According to r2SCAN, the (011) surface of NiPt2Si3 in Pnma (no spin) has an E_surf of 1.5 J/m².
At the r2SCAN level, BaAgP in P63/mmc shows a ρ of 5.84 g/cm³, a decomposition energy (negative if stable) of -64 meV/atom and a cohesive energy of 3.65 eV/atom.
According to r²SCAN+DMFT at 600 K with a fixed double counting, paramagnetic, MgCo4Si2 in P42/mnm (double counting: fixed, kelvin: 600) has a DMFT spectral gap in the paramagnetic state of 0.0 eV.
According to r²SCANh, the lutetium selenide Lu2Se3 in R-3c has a calculated bandgap energy of 3.0 eV.
According to HSE06, NaGe3P3 in Pnma has a calculated direct band gap of 0.88 eV.
At the r2SCAN level, B20 FeGe in P2_13 shows a ρ of 8.10 g/cm³, a decomposition energy (negative if stable) of 164 meV/atom, a cohesive energy of 4.16 eV/atom and a Fermi-level density of states of 0.30 per eV per atom.
At the r2SCAN level, Ca4TiSnGe4F30 in R-3 shows an E_f of -3.3 eV/atom.
At the r²SCAN+rVV10 level, HgNb8P4Se8 in P-6m2 shows an E_f of -1.0 eV/atom.
At the PBEsol level, the zirconium tantalum carbide ZrTaC2 in R-3m shows a net magnetic moment μ of 0.0 μB/atom.
At the r2SCAN level, the Ni-Pt compound Ni2Pt in C2/m shows a maximum local magnetic moment of 0.92 μ_B, a magnetization of 0.61 T, a modulus of the electron spin polarization P(EF) of 68 % and an E(lowest non-FM order) − E(FM) of 12.9 meV per magnetic atom.
According to r2SCAN, L12 Ni3Pt has a net magnetic moment μ of 0.7 μB/atom. When it is measured, the saturation moment per atom is 0.38 μB (Cu3Au type (L1_2), ordered, annealed, ordered; extrapolated to 0 K).
According to r2SCAN, BaCa2H5F in P4/nmm has an average volume per atom of 15 Å³/atom.